First-principles data

compound; space group; method; computed band gap indirectness (E_dir − E_g) from the optimally tuned hybrid [eV]
LiCa3AlAs2Se2; P2/m, #10; an optimally tuned hybrid (PBE-based, with a spin-orbit correction); 0.00
Cs2VSbSeS4; Pnma, #62; an optimally tuned hybrid (PBE-based, with a spin-orbit correction); 0.00